Sr2CoOsO6 (I4/m): theory against experiment

Lattice constant c. Calculations give 7.896 Å with PBEsol and 8.021 Å with r2SCAN. Experiment gives 7.956 Å (double perovskite).

Lattice constant a. Calculations give 5.496 Å with r2SCAN and 5.475 Å with PBEsol. In the lab it is 5.548 Å (double perovskite).